compound; symmetry; system; functional; result
SrVBi2; I4/mmm; -; GGA-PBEsol; "cell parameter a 4.546 Å; c 22.42 Å; mass per unit volume 7.978 g/cc; average nearest-neighbor distance ⟨d_NN⟩ 3.076 Å"
HfZrGe2O8; I-4; -0.75% biaxial strain in the (001) plane; GGA-PBEsol; m_e* 0.85 m_e